## tetragonal LiZnAs in P4/nmm
HSE06 results
theoretical band gap: 1.4 eV
observed: LiZnAs (F-43m): band gap 1.5 eV (direct)

## hexagonal ZrTc<sub>2</sub> in P6<sub>3</sub>/mmc
PBEsol results
incompressibility: 234 GPa

## rhombohedral Ba<sub>2</sub>Mg<sub>2</sub>Al<sub>15</sub> (0001) surface in R-3m
r2SCAN results
surface formation energy: 0.7 J m-2

## Mg15Hf48GeN16 in Fmm2
PBEsol results
average volume per atom: 17 Å³/atom

## orthorhombic YAu<sub>3</sub> in Pmmn
r2SCAN results
average volume per atom: 20 Å³/atom

## SmPtGa4 in Cmcm, (112) surface
r2SCAN results
remark: on (112), next to Pt
r²SCAN barrier height ΔE‡ for dissociating adsorbed CH<sub>4</sub>: 1.49 eV
CH<sub>4</sub> dissociation barrier starting from the gas-phase molecule at the r2SCAN level: 1.254 eV
r2SCAN transition-state energy for CH<sub>4</sub> dissociation: 1.25 eV

## monoclinic Ba<sub>2</sub>LaAg<sub>5</sub>Se<sub>6</sub> in C2/m
r2SCAN+rVV10 results
average volume per atom: 26 Å³/atom

## tetragonal VW<sub>2</sub>O<sub>6</sub> in P4<sub>2</sub>/mnm
r2SCAN results
formation energy from the elements: -2.3 eV atom⁻¹